We ran r²SCAN+U on NaCaMnO4 (space group Cmcm) and found that its spacing between the uppermost valence band and the next one of like spin is 0.11 eV.
When V2O4F (space group Cc, #9) is calculated with r²SCAN+U, the spacing between the uppermost valence band and the next one of like spin is 0.02 eV.
We ran r²SCAN+U on CoCrO4H2 (space group P-3m1, #164) and found that its spacing between the uppermost valence band and the next one of like spin is 0.00 eV.
We ran r²SCAN+U on FeOF (space group Pnma) and found that its spacing between the uppermost valence band and the next one of like spin is 0.00 eV.
We ran r²SCAN on EuSb2O4Cl (space group P4/mmm) and found that its spacing between the uppermost valence band and the next one of like spin is 0.00 eV.
When Li2YNpS4 (space group P2/m) is calculated with r²SCAN, the spacing between the uppermost valence band and the next one of like spin is 0.01 eV.
We ran r²SCAN+U on SrLaMnTiO6 (space group P1, #1) and found that its spacing between the uppermost valence band and the next one of like spin is 0.32 eV.
When Ca2GdRuO6 (space group Pc, #7) is calculated with r²SCAN, the spacing between the uppermost valence band and the next one of like spin is 0.05 eV.
We ran r²SCAN+U on MnTiO4 (space group P2_1/c, #14) and found that its spacing between the uppermost valence band and the next one of like spin is 0.20 eV.
When RbPt(SO4)2 (space group P-1) is calculated with r²SCAN, the spacing between the uppermost valence band and the next one of like spin is 0.12 eV.
When Li2Pb3US6 (space group C2/m, #12) is calculated with r²SCAN, the spacing between the uppermost valence band and the next one of like spin is 0.00 eV.
We ran r²SCAN on CaMg2TcN4 (space group Pmn2_1, #31) and found that its spacing between the uppermost valence band and the next one of like spin is 0.00 eV.
We ran r²SCAN on Ce5Gd2O13 (space group R3m, #160) and found that its spacing between the uppermost valence band and the next one of like spin is 0.00 eV.
When Ba2Cu2NpS5 (space group C2/m, #12) is calculated with r²SCAN, the spacing between the uppermost valence band and the next one of like spin is 0.03 eV.
We ran r²SCAN+U on Ra2FeSbO6 (space group Fm-3m, #225) and found that its spacing between the uppermost valence band and the next one of like spin is 0.01 eV.
When Sr3Ce2PuAs6 (space group C2/m, #12) is calculated with r²SCAN+rVV10, the spacing between the uppermost valence band and the next one of like spin is 0.08 eV.
When MnZrBr6 (space group P-31c, #163) is calculated with r²SCAN+U+rVV10, the spacing between the uppermost valence band and the next one of like spin is 0.00 eV.
We ran r²SCAN+U+rVV10 on ZnMnIn2Br6 (space group P1, #1) and found that its spacing between the uppermost valence band and the next one of like spin is 0.01 eV.
We ran r²SCAN+U on YMoF6 (space group R-3) and found that its spacing between the uppermost valence band and the next one of like spin is 0.01 eV.
We ran r²SCAN+U on Sr2GdWO6 (space group C2/m, #12) and found that its spacing between the uppermost valence band and the next one of like spin is 2.24 eV.
We ran r²SCAN on CaPa(PO4)2 (space group P-1, #2) and found that its spacing between the uppermost valence band and the next one of like spin is 0.00 eV.
We ran r²SCAN on Ca3CrTa3N8 (space group R-3m, #166) and found that its spacing between the uppermost valence band and the next one of like spin is 0.22 eV.
We ran r²SCAN on GdYCu2O2Te2 (space group P4mm, #99) and found that its spacing between the uppermost valence band and the next one of like spin is 0.00 eV.
When RbPuBr6 (space group C2/m, #12) is calculated with r²SCAN+rVV10, the spacing between the uppermost valence band and the next one of like spin is 0.19 eV.
We ran r²SCAN+U on Na8Fe2O7 (space group P2_1/c, #14) and found that its spacing between the uppermost valence band and the next one of like spin is 0.00 eV.
When Li2NiMnTi2O8 (space group C2/m, #12) is calculated with r²SCAN+U, the spacing between the uppermost valence band and the next one of like spin is 0.28 eV.
We ran r²SCAN+U on Y4MgV3O12 (space group P-1, #2) and found that its spacing between the uppermost valence band and the next one of like spin is 0.00 eV.
We ran r²SCAN+U+rVV10 on FeCl3 (ferric chloride) (space group P312, #149) and found that its spacing between the uppermost valence band and the next one of like spin is 0.00 eV.
When Ac2MgMnS5 (space group Cmc21) is calculated with r²SCAN, the spacing between the uppermost valence band and the next one of like spin is 0.00 eV.
We ran r²SCAN+rVV10 on NiV2Se4 (space group P-3m1, #164) and found that its spacing between the uppermost valence band and the next one of like spin is 0.00 eV.
We ran r²SCAN+U on cebaite-(Ce) (Ba3Ce2(CO3)5F2) and found that its spacing between the uppermost valence band and the next one of like spin is 0.00 eV and its magnitude of the VBM offset between spin channels is 1.75 eV.
When Cs2NiPd3F12 (space group C2/m) is calculated with r²SCAN+U, the spacing between the uppermost valence band and the next one of like spin is 0.02 eV.